{"compound": "ZrGeO₄ (zirconium germanate)", "space_group": "#26", "method": "MACE-MPA-0 (machine-learned potential)", "ΔHf [eV/atom]": -2.51}
{"compound": "hexagonal dicobalt germanide", "space_group": "#194", "method": "DFT (PBE)", "density of states within about 0.2 eV of the Fermi energy [states/eV per atom]": 1.066}
{"compound": "In₂N₅Sc₂Y", "space_group": "#160", "method": "PET-OMat-S (machine-learned potential)", "bulk modulus [GPa]": 169}
{"compound": "scheelite hafnium germanate", "method": "MACE-MPA-0 (machine-learned potential)", "ΔHf [eV/atom]": -2.78}
{"compound": "MoN₂Zr", "space_group": "#187", "system": "-2% (101̄0) biaxial strain", "method": "DFT (PBE)", "density of states within about 0.2 eV of the Fermi energy [states/eV per atom]": 0.506}
{"compound": "N₂TaW", "space_group": "#8", "system": "+1.6% (001) biaxial strain", "method": "DFT (PBEsol)", "volume [Å3/atom]": 12.2}
{"compound": "Al₄AsN₃", "space_group": "#156", "method": "DFT-LDA", "volume [Å3/atom]": 12.9}
{"compound": "N₂VW", "space_group": "#123", "method": "DFT-LDA", "remark": "doubtful", "net spin moment [μB per atom]": 0.05}
{"compound": "LiAgTa2O6", "space_group": "R3", "method": "DFT (PBEsol)", "ΔHf [eV/atom]": -2.39}
{"compound": "GeO₄Si", "space_group": "#44", "system": "at 7.5 GPa", "method": "GLLB-SC", "calculated minimum vertical band gap [eV]": 7.643}
{"compound": "CGaSc₃", "space_group": "#221", "method": "PET-OMAD-S (machine-learned potential)", "volume [Å3/atom]": 17.4}
{"compound": "CN₃Ti₄", "space_group": "#12", "system": "+1.6% uniaxial deformation along [100], cell otherwise fixed", "method": "PET-MAD-S 1.6 (machine-learned potential)", "energy relative to the unstrained structure [meV atom⁻¹]": 3.376, "applied uniaxial stress (σ > 0 for tension) [GPa]": 6.928}